DFT results

orthorhombic OSn [Pmn2<sub>1</sub>], free-standing 2D crystal, 1 ML
functional: LDA
ionisation energy: 5.66 eV
experiment: OSn (P4/nmm): ionisation energy 4.65 eV (film, p-type, measured in air, photoelectron spectroscopy in air)

rocksalt CTa [Fm-3m]
functional: PBE
a: 4.478 Å
crystal density: 14.27 g/cc
average nearest-neighbour interatomic distance: 2.239 Å
smallest interatomic separation: 2.239 Å
experiment: a = 4.456 Å, density 14.48 g/cm³ (theoretical (fully dense))